Calculated properties

the equilibrium of acceptors and holes predicts that zinc-blende beryllium telluride (density: 18, kelvin: 300, masses: electron 1.07 hole 1.39) has a Fermi energy EF above the valence band maximum at 300 K of 0.12 eV and a degree of dopant compensation by native defects of 0.0 %.